tantalum(IV) selenide (P63/mmc) (under biaxial strain of -0.75% in the (0001) plane) was studied in PBE+D3(BJ), where its lattice parameter a equals 3.400 Å, its c equals 12.72 Å, its ρ_calc equals 8.837 g/cm^3, its avg. NN distance r_NN equals 2.589 Å, its min. Se–1NN distance equals 2.589 Å and its maximum first-shell bond length around selenium equals 2.589 Å. As measured, unstrained TaSe2 (2H, P63/mmc) has a = 3.43, c = 12.71 Å and a density of 8.669 g/cm³.

Within r2SCAN meta-GGA, CuMg6Sb (Amm2) is found to have a lattice parameter a of 4.926 Å, a b of 6.135 Å, a c of 11.26 Å, a ρ_calc of 3.232 g/cm^3 and an avg. NN distance r_NN of 2.842 Å.

Within DFT (PBEsol), RbYCdN2 (P-4m2) is found to have a lattice parameter a of 4.151 Å, a c of 6.593 Å, a ρ_calc of 4.601 g/cm^3 and an avg. NN distance r_NN of 2.461 Å.

Within DFT (PBEsol), Ag5CuSn2 (Pm) (uniaxially strained by -1% along [100]) is found to have a lattice parameter a of 4.996 Å, a b of 4.716 Å, a c of 5.924 Å, a ρ_calc of 9.997 g/cm^3, an avg. NN distance r_NN of 2.837 Å and a min. Sn–1NN distance of 2.805 Å.

Within PBE+U, Ba3CdO9V2 (P-3m1) is found to have a lattice parameter a of 5.775 Å and a c of 7.189 Å.

Within DFT (PBE), B2 NiAl (Pm-3m) is found to have a lattice parameter a of 2.893 Å, a ρ_calc of 5.873 g/cm^3 and an avg. NN distance r_NN of 2.506 Å. Experimentally, it has a = 2.887 Å (B2 (CsCl type), stoichiometric) and a density of 5.9 g/cm³ (B2, approximate).

AlN2Sc (Pm) was studied in DFT (PBEsol), where its lattice parameter a equals 5.248 Å, its b equals 3.030 Å, its c equals 7.387 Å, its ρ_calc equals 4.239 g/cm^3, its avg. NN distance r_NN equals 2.091 Å and its lattice angle β of the conventional cell equals 90.13 °.

Within DFT (PBE), C2HfTi (Pmmn) is found to have a lattice parameter a of 3.187 Å, a b of 4.527 Å, a c of 6.362 Å, a ρ_calc of 9.059 g/cm^3, an avg. NN distance r_NN of 2.217 Å and a min. C–1NN distance of 2.188 Å.

Within rev-vdW-DF2, BSb (P63/mmc) (at 3 GPa) is found to have a lattice parameter a of 3.711 Å, a c of 6.936 Å, a ρ_calc of 5.323 g/cm^3, an avg. NN distance r_NN of 2.142 Å and a mean distance d_avg of the 3 nearest atoms from the Sb site of 2.142 Å.

Within DFT (PBE), Al6CoIr5 (Cmmm) (uniaxially strained by +2% along [100]) is found to have a lattice parameter a of 4.326 Å, a b of 12.68 Å, a c of 5.933 Å, a ρ_calc of 12.06 g/cm^3, an avg. NN distance r_NN of 2.555 Å and a min. Co–1NN distance of 2.533 Å.

Within DFT (PBE), a 2D sheet of NbS4V is found to have a lattice parameter a of 3.282 Å, a b of 5.665 Å, an avg. NN distance r_NN of 2.411 Å, a thickness between the outermost atoms of 3.102 Å, a min. S–1NN distance of 2.402 Å and a maximum first-shell bond length around sulfur of 2.467 Å.

WMo3Te8 (Imm2) was studied in rev-vdW-DF2, where its lattice parameter a equals 3.535 Å, its b equals 28.14 Å, its c equals 6.123 Å, its ρ_calc equals 8.138 g/cm^3, its avg. NN distance r_NN equals 2.732 Å and its min. Mo–1NN distance equals 2.731 Å.

KLaS4Si (P21/m) (under biaxial strain of +2.4% in the (001) plane) was studied in r2SCAN meta-GGA, where its lattice parameter a equals 6.770 Å, its b equals 6.776 Å, its c equals 8.593 Å, its ρ_calc equals 2.948 g/cm^3, its avg. NN distance r_NN equals 2.396 Å and its min. Si–1NN distance equals 2.105 Å. Measurements on unstrained KLaS4Si (monoclinic) find a density of 3.127 g/cm³ (single crystal, from X-ray cell).

Within PBE+D3(BJ), GaInSeTe (R3m) (under biaxial strain of -1% in the (0001) plane) is found to have a lattice parameter a of 4.010 Å, a c of 25.21 Å, a ρ_calc of 5.548 g/cm^3, an avg. NN distance r_NN of 2.631 Å, a min. Te–1NN distance of 2.792 Å and a maximum first-shell bond length around tellurium of 2.792 Å.

Within DFT (PBE), Pb6HgZnSe8 (P2/m) (+2.4% biaxial strain in the (001) plane) is found to have a lattice parameter a of 7.794 Å, a b of 4.535 Å, a c of 14.20 Å, a ρ_calc of 7.291 g/cm^3, an avg. NN distance r_NN of 2.766 Å and a min. Hg–1NN distance of 2.518 Å.

TaNbP2 (Pmm2) was studied in DFT (PBEsol), where its lattice parameter a equals 3.288 Å, its b equals 3.318 Å, its c equals 5.695 Å, its ρ_calc equals 8.976 g/cm^3, its avg. NN distance r_NN equals 2.520 Å and its min. P–1NN distance equals 2.519 Å.